First-principles data

formula, symmetry, functional, remark, net magnetization [μB per atom]
YCo3Zn2, P6/mmm, PBE, -, 0.58
NaCrO(SO4), C2/c, r2SCAN, -, 0.00
titanium niobate (TiNb2O7), No. 8, r2SCAN, -, 0.00
Ti2VRh3As3, I-4m2, r2SCAN, the magnetic order is undecided, 0.11
Ti2MnFeCo4, R3m, r2SCAN, -, 1.32
Ni2PdCl6, No. 13, PBE, -, 0.00
TlFe3Te3, No. 176, PBE, -, 0.88
CsSiBO4, P63mc, PBE, -, 0.00
caesium hydride (CsH), No. 227, r2SCAN, -, 0.00
RbLuO2, No. 194, r2SCANh, -, 0.00
CuScMo2O8, No. 12, r2SCAN, -, 0.00
Ca4CoO5, R-3m, r2SCAN+U, -, 0.00